First-principles data

formula & system & method & remark & result \\
\hline
Ga on Hf's site near the interface of amorphous HfO2 on amorphous InGaZnO4 & 0.6 Å into the amorphous HfO2 from interface 2, at a site bonded to 8 O, Fermi level at the VBM of amorphous InGaZnO4, against α-Ga and hcp Hf & hybrid DFT (HSE06) & one site in one model; a hybrid's energy for a metal is a doubtful reference; not checked against measurements & formation energy (charge +1) 5.56 eV; formation energy (charge 0) 7.28 eV; formation energy (charge -1) 8.73 eV \\
CH3CHCHC on the Al/Cu-terminated η2-CuAl(001) surface, with a the longest and b the shortest cell axis & - & RPBE//rev-vdW-DF2 & the same calculation in rev-vdW-DF2 missed its lab check & formation energy (against CH4(g) and H2(g)) 5.46 eV \\
H* on Ni/Si-terminated NiSi(111) with 8.6 CO* per nm² & simulation cell of 1.16 nm² in the surface plane & optB88-vdW//rev-vdW-DF2 & the same calculation in rev-vdW-DF2 missed its lab check on clean surfaces; the surface itself rearranges & formation energy (against H2(g)) -0.37 eV; change in adsorption energy from the clean surface (positive if weaker) 0.24 eV \\
interstitial H atom near the interface of HfO2 with GaN(0001) & 4.6 Å into a-HfO2, interface 2 = N-face (000-1) GaN in contact with HfO2, 1 O bonding in the +1 charge state, 3 Hf bonding in the -1 charge state, Fermi energy at the GaN VBM, H2 molecules as reference & DFT (r2SCAN) & one site in one model; the H stays a proton, with its electrons on the stack's own atoms; not converged with the cell's size; not checked against measurements & formation energy (charge 0) 1.23 eV \\
CF_ads on platinum (111) & - & r²SCAN+rVV10//rev-vdW-DF2 & the same calculation in rev-vdW-DF2 missed its lab check & formation energy (against CH4(g), HF(g) and H2(g)) 1.09 eV \\
H adsorbed on the Si-terminated (112) surface of tetragonal WSi2 with 9.6 preadsorbed Cl atoms per nm² & simulation cell of 1.24 nm² in the surface plane & optB88-vdW//rev-vdW-DF2 & the same calculation in rev-vdW-DF2 missed its lab check on clean surfaces; the surface itself rearranges; the layer rearranges into a lower form than its reference; the search may have missed a lower arrangement of the layer; may include a further rebuilding of the surface & formation energy (against H2(g)) -0.08 eV; change in adsorption energy from the clean surface (positive if weaker) 0.50 eV \\
near-interfacial V_O in an amorphous Y2O3/SiO2 bilayer, both layers amorphous & depth 4.3 Å from interface 1 into amorphous Y2O3, site bonded to 3 Y, EF at VBM(a-Y2O3), relative to gas-phase O2 molecules & DFT (r2SCAN) & one site in one model; not checked against measurements & formation energy (charge +1) 3.01 eV; formation energy (charge 0) 6.65 eV \\
cyclo[CCCHCHCCHCHCH] adsorbed on Rh(100) & - & RPBE//rev-vdW-DF2 & the same calculation in rev-vdW-DF2 missed its lab check & formation energy (against CH4(g) and H2(g)) 11.01 eV \\